Simulation summary

amorphous InGaZnO4 with 6.9 OH groups/nm², surface Zn atom (bonded to 3 O, and to O of the adsorbate; 1.1 Å below the adsorbate-free surface's top heavy atom) beside the adsorbed product of the step O-ZnEt* + H2O → O-Zn(OH)* + C2H6 (earlier: ZnEt2 binds at O-H and loses Et as C2H6), coverage = 0.86/nm2 by HSE06 ΔSCF on r²SCAN+rVV10 geometries (remark: its lab check passed, but had no case like this; one small patch, and a learned potential made the glass; the surface is metastable, as it has a lower form; its calibration, in a metal, may not carry over; the product may have lower forms) => core-level Zn 2p3/2 binding energy (from the vacuum level of the adsorbate-free surface, calibrated to one measured line) 1026.35 eV
hydroxylated wz-ZnO(0001) (5.6 μ-OH nm⁻²), surface Zn atom (bonded to 3 O, and to C of the adsorbate; 1.1 Å below the adsorbate-free surface's top heavy atom) beside reacted GaMe3 (split into C2H6Ga (on O) and CH3 (on Zn)), coverage = 0.92/nm2 by HSE06 ΔSCF on r²SCAN+rVV10 geometries (remark: its lab check passed, but had no case like this; the slab has an unscreened polarization field; the slab's own field lowers the top's lines by roughly 0.2 eV against the substrate's; its calibration, in a metal, may not carry over; other products may be lower) => core-level Zn 2p3/2 binding energy (from the vacuum level of the adsorbate-free surface, calibrated to one measured line) 1023.74 eV